Task: estimate the PET-OMAD-S (machine-learned potential) result for Ba4PbSe4Te in I4/m, no. 87.
Answer: VRH shear modulus G 19.59 GPa, E_Hill 50.14 GPa, second-order elastic constant C11 78.43 GPa, second-order elastic constant C12 21.75 GPa, second-order elastic constant C13 11.98 GPa and second-order elastic constant C33 92.92 GPa

Q: What does PET-OMat-S (machine-learned potential) give for La2Cu2Sn intermetallic in Immm, no. 71?
A: The lowest zone-centre optic mode frequency (negative when imaginary) is 61.80 1/cm.